First-principles data

K4NaCe3O8 (R-3m) was studied in HSE06, where its theoretical band gap equals 0.4 eV.
Within r2SCAN+rVV10, Fd-3m La2Sn2O7(100) on I41/a CaMoO4(001) is found to have a separation work of 1.15 J m⁻², a closest atomic contact across the interface of 2.27 Å and an interface dipole of -0.33 eV.
Within r2SCAN + spin-orbit coupling, Ti4VIr3 (Pmmm) is found to have a vanadium orbital moment m_orb for S ∥ c of 0.002 μ_B and a V orbital magnetic moment (spin quantization axis along b) of 0.005 μ_B.
Cu2MnGaSe4 (I-4) was studied in r2SCAN + spin-orbit coupling, where its manganese orbital moment m_orb for S ∥ c equals 0.015 μ_B, its Mn orbital moment for magnetization along the a axis equals 0.018 μ_B and its Se orbital moment for magnetization along the a axis equals 0.006 μ_B.
V4Cr3Pt (P4/mmm) was studied in r2SCAN + spin-orbit coupling, where its magnetic anisotropy energy density equals -0.62 MJ/m³ and its MAE equals -0.058 meV per magnetic atom.
Cu3VS4(110) (P-43m) deposited on MgPdF6(01-12) (R-3) was studied in r2SCAN+rVV10, where its separation work equals 0.54 J m⁻² and its interface dipole equals -0.82 eV.
A W-on-Sc antisite defect in ScWN3 (P2_1/m) was studied in r2SCAN with HSE06 band edges, where its (-/+) thermodynamic transition level below the conduction band edge equals 0.30 eV.
Conduction electrons in CdIn4As4S (R3m) was studied in r2SCAN + spin-orbit coupling (remark: The undoped crystal's own electrons and holes change the coefficient by 10 μV/K or more up to 10¹⁸ per cm³ at 600 K and up to 10¹⁸ at 900 K, and the second set's often at heavier doping and lower temperature too. Those values hang on the gap, and on giving electrons and holes the same relaxation time. r2SCAN usually makes a gap too narrow. HSE06 gives these bands a gap of 0.39 eV), where its maximum power factor divided by relaxation time at 300 K with a Seebeck coefficient magnitude of at least 100 μV/K equals 0.55 ×10¹⁰ W/(m K² s).
Within r2SCAN + spin-orbit coupling, Fe3Co2Rh2 (R-3m) is found to have a rhodium orbital moment m_orb for S ∥ c of 0.061 μ_B and a Rh orbital moment for magnetization along the a axis of 0.064 μ_B.
Within r2SCAN, amorphous Mo49W20Hf18Al13 (remark: a learned potential made the glass) is found to have a modulus of elasticity of 132.505 GPa.
Mg on In's site in YInF6 (Fm-3m) (in the growth that favours it most) was studied in r2SCAN with HSE06 band edges (remark: further charges may be stable), where its formation energy at the VBM for charge state 0 equals 1.18 eV.
Within r2SCAN, URuSi (Pnma) is found to have a Drude plasma energy ħΩ_p of 1.29 eV, a root mean square (RMS) electron velocity on the Fermi surface of 1.24 ×10⁵ m/s, an interconnect figure of merit ρλ of 39.5 ×10⁻¹⁶ Ω m², a smallest intraband plasma frequency of 1.14 eV, a largest principal plasma frequency of 1.46 eV and a ρ × λ (best axis) of 34.9 ×10⁻¹⁶ Ω m².